Simulation summary

LiS3SmSr in No. 12 by r2SCAN shifted to the HSE06 gap => refractive index at 589 nm (along c) 2.34, refractive index at 589 nm (perpendicular to the bc plane) 2.39, refractive index at 589 nm (along b) 2.40
PdRhTiZn in No. 216 by r2SCAN => volume 14 Å³ per atom